Zr5S4 (I4/m, tetragonal), (001)-plane biaxial strain: +0.75% by SevenNet-l3i5 (machine-learned potential) => strain energy 1.244 meV per atom, avg. in-plane stress (+ = tension) 1.241 GPa
BaCuPS4 (I-4), +3% biaxial strain in the (001) plane by DFT-PBEsol => strain energy 5.717 meV per atom, avg. in-plane stress (+ = tension) 1.310 GPa
Hf3TiS8, sheet, +3% biaxial strain in its plane by DFT-PBEsol => strain energy 18.80 meV per atom, mean normal membrane stress (tension positive) 2.600 N/m
Ba2IrCuO6 (I4/m), +3% biaxial strain in the (100) plane, other dimensions held by MACE-MPA-0 (machine-learned potential) => strain energy 14.21 meV per atom, avg. in-plane stress (+ = tension) 5.046 GPa
Ti2Mo2CN (Imm2, orthorhombic), (100)-plane biaxial strain: -1.5% by PET-MAD-S 1.6 (machine-learned potential) => strain energy 6.817 meV per atom, avg. in-plane stress (+ = tension) -6.078 GPa
Ba2PtO2F2 (I4/mmm, tetragonal), (110) plane strained biaxially by -3.6%, remaining dimensions unchanged by DFT-r2SCAN (remark: doubtful) => strain energy 33.90 meV per atom
LiSn2Cl5 (P1, triclinic), (001)-plane biaxial strain: +2% by DFT-PBEsol => strain energy 0.454 meV per atom, avg. in-plane stress (+ = tension) 0.249 GPa
Cr (Im-3m), +4.5% shear strain between [001] and [110] by PET-MAD-S 1.6 (machine-learned potential) => strain energy 7.168 meV per atom, shearing stress 4.445 GPa
K2PdHg2Cl8 (C2/m, monoclinic), (100) plane strained biaxially by +3%, remaining dimensions unchanged by DFT-r2SCAN => strain energy 3.260 meV per atom, avg. in-plane stress (+ = tension) 0.776 GPa
K2CdTiO4 (I-4, tetragonal), applied [001]–[110] shear of +2.25% by DFT-PBEsol => strain energy 0.641 meV per atom, shearing stress 0.528 GPa
kesterite-type Cu2ZnGeTe4, [001] axis strained uniaxially by +1% by optPBE-vdW => strain energy 0.313 meV per atom, uniaxial stress (tension positive) 0.379 GPa
TiZr3SSe7 (P3m1, trigonal), (0001) plane strained biaxially by +3.6%, remaining dimensions unchanged by r2SCAN+D3(BJ) (remark: doubtful: two programs disagree under rVV10) => strain energy 26.83 meV per atom